Compound; Space group; Case; Functional; Remark; Defect formation energy [eV]
intermetallic CoCu2Al3; No. 123; neutral vacant Al site (next to 6 Al and 8 Cu), 24-atom cell, from the pure elements; DFT-LDA; doubtful: it includes the strain energy of another functional's geometry; 1.23
fluorite-type CoSi2; Fm-3m; neutral Si vacancy, 24-atom cell, Co-rich; MACE-MPA-0 (machine-learned potential); -; 1.50
magnesium sulfide; No. 186; neutral vacant Mg site (site 3 of 4), 64-atom cell, S-rich; DFT (PBE); doubtful: it includes the strain energy of another functional's geometry; 2.88
Ta2Nb3CN4; Cm; neutral Nb vacancy (next to 2 C and 4 N), 30-atom cell, from the pure elements; MACE-MPA-0 (machine-learned potential); -; 2.80
ordered In0.5Ga0.5N; No. 8; neutral vacant Ga site (site 2 of 3), 36-atom cell, from the pure elements; PET-OMat-S+D3(BJ) (machine-learned potential); -; 7.30
beryllium zinc oxide BeZnO2; No. 156; neutral vacant O site (next to 1 Be), 36-atom cell, from the pure elements; DFT (PBEsol); doubtful: it includes the strain energy of another functional's geometry; 3.56
copper thiochromite; No. 141; neutral Cu antisite on the Cr site, 28-atom cell, from the pure elements; DFT (r2SCAN); doubtful: it includes the strain energy of another functional's geometry; 2.85
GaAl5As6; C2/m; neutral As interstitial, 36-atom cell, from the pure elements; DFT (r2SCAN); doubtful: it includes the strain energy of another functional's geometry; 1.47
TiTaMo2Si8; C222; neutral H interstitial, 24-atom cell, from the pure elements; WC; doubtful: it includes the strain energy of another functional's geometry; 0.92
niobium tungsten molybdenum sulfide NbWMo2S8; No. 25; neutral vacant S site (site 1 of 4), 24-atom cell, from the pure elements; rev-vdW-DF2; doubtful: it includes the strain energy of another functional's geometry; 3.33
SnSiC2; P-4m2; neutral Si vacancy, 32-atom cell, from the pure elements; DFT (PBEsol); doubtful; 7.93
α-gallium oxide; -; neutral vacant Ga site, 40-atom cell, Ga-rich; DFT (PBEsol); -; 9.28